HSE06 on r2SCAN geometries gives ZnSe (space group F-43m) doped with Br to 1.4×10²¹ cm⁻³ (6.25% substitution of Se) (periodic dopants in the neutral charge state, lattice vectors of the r2SCAN-relaxed undoped host, spin-orbit effects omitted) (remark: not checked against measurements) a ΔEV on doping (host-core aligned) of -0.131 eV, a valence-band-edge spectral weight after doping of 95 %, an atom-projected weight of Br at the valence band edge EV of 1.7 %, a host-core-aligned shift of the conduction band minimum (CBM) with doping of -0.219 eV, a retained spectral weight at the conduction band minimum (CBM) of 99 % and a Br contribution to the conduction band minimum of 2.3 %.

r2SCAN meta-GGA predicts that SrTiO₃ in the cubic Pm-3m structure with 3.7% of the Ti atoms replaced by Zr (6.2×10²⁰ cm⁻³) (periodic dopants in the neutral charge state, lattice vectors of the r2SCAN-relaxed undoped host, spin-orbit effects omitted) (remark: not checked against measurements; forms that distort the whole host were lower) has a ΔEV on doping (host-core aligned) of -0.016 eV, a valence-band-edge spectral weight after doping of 100 %, an atom-projected weight of Zr at the valence band edge EV of 0.0 %, a host-core-aligned shift of the conduction band minimum (CBM) with doping of 0.019 eV, a retained spectral weight at the conduction band minimum (CBM) of 90 % and a Zr contribution to the conduction band minimum of 0.4 %.

HSE06 on r2SCAN geometries gives InGaZnO4 (R3m) with Re on 11.1% of the In sites (1.4×10²¹ cm⁻³) (crystal with Ga and Zn in separate layers, periodic array of neutral dopants, at the undoped r2SCAN lattice, no spin-orbit coupling) (remark: not checked against measurements) a ΔEV on doping (host-core aligned) of -0.002 eV, a valence-band-edge spectral weight after doping of 98 %, an atom-projected weight of Re at the valence band edge EV of 0.2 %, a host-core-aligned shift of the conduction band minimum (CBM) with doping of -0.102 eV, a retained spectral weight at the conduction band minimum (CBM) of 99 % and a Re contribution to the conduction band minimum of 1.8 %.

LAK on r2SCAN+rVV10 geometries gives Sb-doped 2H-WS₂ (P63/mmc) with 2.08% of S sites substituted (7.7×10²⁰ cm⁻³) (periodically doped bulk layered solid, neutral dopants, cell held at the pristine r2SCAN+rVV10 size and shape, no spin-orbit interaction) (remark: not checked against measurements) a ΔEV on doping (host-core aligned) of 0.091 eV, a valence-band-edge spectral weight after doping of 96 %, an atom-projected weight of Sb at the valence band edge EV of 2.8 %, a host-core-aligned shift of the conduction band minimum (CBM) with doping of 0.009 eV, a retained spectral weight at the conduction band minimum (CBM) of 96 % and a Sb contribution to the conduction band minimum of 0.9 %.

r2SCAN on r2SCAN+rVV10 geometries predicts that γ-InSe (R3m) with 6.25 at.% of the Se sublattice occupied by As (1.1×10^21 cm^-3) (bulk layered material, dopants in the neutral charge state, periodically repeated, on the site beside 3 In below the midplane of its layer (along z), pristine-host r2SCAN+rVV10 cell, 3m point symmetry, without SOC) (remark: not checked against measurements; another form is close in energy, and other methods may prefer it) has a ΔEV on doping (host-core aligned) of 0.223 eV, a valence-band-edge spectral weight after doping of 93 %, an atom-projected weight of As at the valence band edge EV of 8.3 %, a host-core-aligned shift of the conduction band minimum (CBM) with doping of 0.091 eV, a retained spectral weight at the conduction band minimum (CBM) of 95 % and an As contribution to the conduction band minimum of 1.5 %.

r2SCAN meta-GGA predicts that N-doped InP (F-43m, 3.1×10²⁰ cm⁻³, 1.56% of P sites substituted) (non-SOC calculation, ordered array of charge-neutral dopants, undoped r2SCAN+rVV10 cell parameters) (remark: not checked against measurements) has a ΔEV on doping (host-core aligned) of -0.012 eV, a valence-band-edge spectral weight after doping of 98 %, an atom-projected weight of N at the valence band edge EV of 0.6 %, a host-core-aligned shift of the conduction band minimum (CBM) with doping of -0.280 eV, a retained spectral weight at the conduction band minimum (CBM) of 69 % and a N contribution to the conduction band minimum of 3.8 %.

TASK on r2SCAN geometries gives cubic SrTiO3 (Pm-3m) with Hf on 6.25% of the Ti sites (1.0×10²¹ cm⁻³) (periodic array of neutral dopants, at the undoped r2SCAN lattice, no spin-orbit coupling) (remark: not checked against measurements; forms that distort the whole host were lower) a ΔEV on doping (host-core aligned) of -0.021 eV, a valence-band-edge spectral weight after doping of 100 %, an atom-projected weight of Hf at the valence band edge EV of 0.0 %, a host-core-aligned shift of the conduction band minimum (CBM) with doping of 0.044 eV, a retained spectral weight at the conduction band minimum (CBM) of 83 % and a Hf contribution to the conduction band minimum of 0.4 %.

r2SCAN meta-GGA predicts that heavily As-doped ZnO (P6₃mc) at a doping level of 5.9×10²⁰ cm⁻³ (1.39% of Zn replaced) (neutral dopant superlattice, lattice fixed at the undoped r2SCAN value, Cs site, without SOC) (remark: not checked against measurements; another form is close in energy, and other methods may prefer it) has a ΔEV on doping (host-core aligned) of 0.004 eV, a valence-band-edge spectral weight after doping of 91 %, an atom-projected weight of As at the valence band edge EV of 0.1 %, a host-core-aligned shift of the conduction band minimum (CBM) with doping of 0.154 eV, a retained spectral weight at the conduction band minimum (CBM) of 84 % and an As contribution to the conduction band minimum of 4.3 %.

r2SCAN meta-GGA gives InGaZnO4 (R3m) with W on 4% of the Ga sites (4.9×10²⁰ cm⁻³) (crystal with Ga and Zn in separate layers, periodic array of neutral dopants, at the undoped r2SCAN lattice, site symmetry 3m, no spin-orbit coupling) (remark: not checked against measurements; another form is close in energy, and other methods may prefer it) a ΔEV on doping (host-core aligned) of -0.016 eV, a valence-band-edge spectral weight after doping of 96 %, an atom-projected weight of W at the valence band edge EV of 0.1 %, a VBM exchange splitting ΔEex (minority − majority) of 0.004 eV, a host-core-aligned shift of the conduction band minimum (CBM) with doping of 0.003 eV and a retained spectral weight at the conduction band minimum (CBM) of 99 %.

r2SCAN meta-GGA predicts that rutile GeO₂ (P42/mnm) with Ce at 6.25% of the Ge positions and a dopant density of 2.2 × 10²¹ /cm³ (periodic array of neutral dopants, undoped r2SCAN lattice, site symmetry mmm, no SOC) (remark: not checked against measurements; another form is close in energy, and other methods may prefer it) has a ΔEV on doping (host-core aligned) of 0.016 eV, a valence-band-edge spectral weight after doping of 95 %, an atom-projected weight of Ce at the valence band edge EV of 0.1 %, a host-core-aligned shift of the conduction band minimum (CBM) with doping of 0.377 eV, a retained spectral weight at the conduction band minimum (CBM) of 83 % and a Ce contribution to the conduction band minimum of 0.4 %.

r2SCAN meta-GGA predicts that α-Ga₂O₃ (R-3c) with Cl/(Cl+O) = 4.17% (2.6×10²¹ cm⁻³) (periodic dopants in the neutral charge state, lattice vectors of the r2SCAN-relaxed undoped host, spin-orbit effects omitted) (remark: not checked against measurements) has a ΔEV on doping (host-core aligned) of -0.030 eV, a valence-band-edge spectral weight after doping of 93 %, an atom-projected weight of Cl at the valence band edge EV of 3.3 %, a host-core-aligned shift of the conduction band minimum (CBM) with doping of 0.021 eV, a retained spectral weight at the conduction band minimum (CBM) of 97 % and a Cl contribution to the conduction band minimum of 1.8 %.

LAK on r2SCAN geometries predicts that GaP (F-43m) with Sc on 3.12% of the Ga sites (7.7×10²⁰ cm⁻³) (periodic array of neutral dopants, at the undoped r2SCAN lattice, no spin-orbit coupling) (remark: not checked against measurements) has a ΔEV on doping (host-core aligned) of -0.065 eV, a valence-band-edge spectral weight after doping of 97 %, an atom-projected weight of Sc at the valence band edge EV of 3.2 %, a host-core-aligned shift of the conduction band minimum (CBM) with doping of -0.180 eV, a retained spectral weight at the conduction band minimum (CBM) of 59 % and a Sc contribution to the conduction band minimum of 39 %.